DFT results

MoO2Cl2/bixbyite-Y2O3(111) (clean surface), intact molecule, surface coverage 0.52 nm^-2 by r²SCAN+rVV10 (remark: partly dissociated, with a bond stretched by over 18%; at best metastable, as a reacted form is lower in r2SCAN+rVV10) => shortest Cl(adsorbate)-Y(surface) bond length 2.77 angstrom, shortest O(adsorbate)-Y(surface) bond length 2.38 angstrom, shortest Mo(adsorbate)-O(surface) bond length 1.84 angstrom, largest Δr(Mo–Cl) upon adsorption 0.422 angstrom, largest Δr(Mo–O) upon adsorption 0.070 angstrom